Crystal; Space group; Functional; Shear modulus [GPa]; Modulus of elasticity in tension [GPa]; Negative ratio of transverse to axial strain; Calculated density [g/cc]; K [GPa]; Universal elastic anisotropy index
C10H8O6Pb; C2/c; r2SCAN+rVV10; 12.8; 32.7; 0.28; 2.99; 21.0; 1.8
YIr3Ga2; P6/mmm; DFT (r2SCAN); 96.8; 249; 0.29; 13.1; 194; 0.04